DFT results

tetragonal SrCaTi2O6 [I-42m], (001)-plane biaxial strain: +1.6%, cell clamped out of plane / DFT-PBEsol (remark: doubtful) / hole eff. mass (directional harmonic avg.): 1.851 m_e
orthorhombic SrMg2 [Cmcm] / DFT-PBE / theoretical density: 2.347 g cm⁻³ / mean NN distance: 3.267 Å / cell length a: 12.20 Å / unit-cell parameter b: 5.837 Å / lattice parameter c: 5.416 Å / d_min(Mg–any atom): 3.144 Å